First-principles data

At the HSE03 level, the (10-10) surface plane of Ca₃In₃PdSn₂ in P-62m, No. 189 (slab thickness = 6.5 Å) (remark: doubtful: it includes the strain energy of another functional's geometry) shows a surface energy per unit area of 0.81 J m⁻². At the hybrid DFT (HSE06) level, the (1 0 1) surface plane of Ga₂PdSc₃ in P4/mmm, No. 123 (slab thickness = 6.3 Å) (remark: doubtful: it includes the strain energy of another functional's geometry) shows a surface energy per unit area of 1.58 J m⁻². At the HSE12s level, the (100) surface of Sc6BiSe3 in P21/m (10.0 Å film) (remark: doubtful: it includes the strain energy of another functional's geometry) shows a surface energy per unit area of 0.91 J m⁻². According to OFR2, the (1 0 0) surface plane of Nb₂Ni in I4/mcm, No. 140 (slab thickness = 12.3 Å) (remark: doubtful: it includes the strain energy of another functional's geometry) has a surface energy per unit area of 2.64 J m⁻². At the DFT (PBEsol) level, the (1 1 0) surface plane of InNi₂Zr₂ in Cmmm, No. 65 (slab thickness = 3.8 Å) shows a surface energy per unit area of 2.06 J m⁻². At the DFT (r2SCAN) level, the (1 0 0) surface plane of Al₅AuPtSr in Imm2, No. 44 (slab thickness = 8.2 Å) shows a surface energy per unit area of 1.24 J m⁻². At the r²SCAN+D3(BJ)+SOC level, the (0 0 1) surface plane of AgRu₅Y₆ in Immm, No. 71 (slab thickness = 14.3 Å) (remark: doubtful: it includes the strain energy of another functional's geometry) shows a surface energy per unit area of 2.03 J m⁻². According to hybrid DFT (HSE06), the (1 0 0) surface plane of ordered In₀.₄Ga₀.₆P in I-4m2, No. 119 (slab thickness = 7.9 Å) has a surface energy per unit area of 0.74 J m⁻². At the r²SCAN+rVV10 level, the (10-10) surface of CsK2At3 in P-3m1 (13.5 Å film) shows a surface energy per unit area of 0.33 J m⁻². According to DFT-LDA, the (11-20) surface plane of BaCaCu₂Si₂ in P-3m1, No. 164 (slab thickness = 4.1 Å) (remark: doubtful: it includes the strain energy of another functional's geometry) has a surface energy per unit area of 1.07 J m⁻². According to DFT (PBEsol), the (10-11) surface of LaY4 in R-3m (9.2 Å film) has a surface energy per unit area of 1.14 J m⁻². At the hybrid DFT (HSE06) level, the (1 1 0) surface plane of LiO₆Si₂Ti pyroxene (slab thickness = 12.6 Å) shows a surface energy per unit area of 0.74 J m⁻². According to HISS, the (010) surface of Ba2AgIn2 in C2/m (7.8 Å film) (remark: doubtful: it includes the strain energy of another functional's geometry) has a surface energy per unit area of 0.55 J m⁻². At the optB88-vdW level, the (1 1 0) surface plane of Co₃CuPt₄ in P4/mmm, No. 123 (slab thickness = 5.7 Å) (remark: doubtful: it includes the strain energy of another functional's geometry) shows a surface energy per unit area of 2.42 J m⁻². At the BEEF-vdW level, the (1 0 1) surface plane of RuV₅W₄ in P4/mmm, No. 123 (slab thickness = 8.9 Å) (remark: doubtful: it includes the strain energy of another functional's geometry) shows a surface energy per unit area of 3.48 J m⁻². According to r²SCAN+SOC, the (1 1 0) surface plane of Ca₃Ga₂Pt₄ in C2/m, No. 12 (slab thickness = 7.8 Å) (remark: doubtful: it includes the strain energy of another functional's geometry) has a surface energy per unit area of 1.12 J m⁻². According to DFT (r2SCAN), the (110) surface of Ir2PtNiAl4 in P4mm (4.2 Å film) has a surface energy per unit area of 1.97 J m⁻². According to PET-OMAD-S (machine-learned potential), the (1 0 0) surface plane of GeIn₂N₄Zn in I-42m, No. 121 (slab thickness = 9.5 Å) has a surface energy per unit area of 2.36 J m⁻². At the DFT (PBEsol) level, the (11-20) surface plane of B₂InNb₄P in P-6m2, No. 187 (slab thickness = 6.5 Å) shows a surface energy per unit area of 2.90 J m⁻². At the DFT (r2SCAN) level, the (1 0 0) surface plane of AgMoZr₆ in C2/m, No. 12 (slab thickness = 11.6 Å) shows a surface energy per unit area of 1.62 J m⁻². According to HSE03, the (1 1 0) surface plane of La₃ScZn₄ in P4/mmm, No. 123 (slab thickness = 9.8 Å) (remark: doubtful: it includes the strain energy of another functional's geometry) has a surface energy per unit area of 0.83 J m⁻². At the r²SCAN+rVV10 level, the (10-10) surface of Cs2SnHgBr6 in R-3 (9.2 Å film) (remark: doubtful: it includes the strain energy of another functional's geometry) shows a surface energy per unit area of 0.17 J m⁻². At the DFT (PBEsol) level, the (11-20) surface plane of As₂CuPdSr₂ in P-6m2, No. 187 (slab thickness = 4.2 Å) shows a surface energy per unit area of 1.00 J m⁻². According to EAM (force field), the (1 1 0) surface plane of CoFePd₄ in P4/mmm, No. 123 (slab thickness = 7.6 Å) has a surface energy per unit area of 1.72 J m⁻². According to hybrid DFT (HSE06), the (001) surface of Au4Al in P213 (6.9 Å film) (remark: doubtful: it includes the strain energy of another functional's geometry) has a surface energy per unit area of 1.06 J m⁻². According to hybrid DFT (HSE06), the (0 0 1) surface plane of Ga₂Sr₅ in C2/c, No. 15 (slab thickness = 8.1 Å) (remark: doubtful: it includes the strain energy of another functional's geometry) has a surface energy per unit area of 0.55 J m⁻². At the DFT (PBEsol) level, the (10-11) surface of SrPtO3 in R-3 (9.2 Å film) shows a surface energy per unit area of 1.04 J m⁻². At the SevenNet-0 (machine-learned potential) level, the (0 0 1) surface plane of AuSiY in Pnma, No. 62 (slab thickness = 7.7 Å) shows a surface energy per unit area of 1.22 J m⁻². At the DFT (r2SCAN) level, the (001) surface of VNi3 in Pmmn (8.7 Å film) shows a surface energy per unit area of 2.54 J m⁻². At the DFT (PBEsol) level, the (110) surface of Y5RuIr4 in P4/mmm (4.8 Å film) shows a surface energy per unit area of 1.39 J m⁻². At the DFT (r2SCAN) level, the (1 0 1) surface plane of In₂ScY₂ in P4/mbm, No. 127 (slab thickness = 7.6 Å) shows a surface energy per unit area of 1.28 J m⁻². At the DFT (r2SCAN) level, the (1 1 0) surface plane of IrRh in Pmmn, No. 59 (slab thickness = 11.0 Å) shows a surface energy per unit area of 2.43 J m⁻².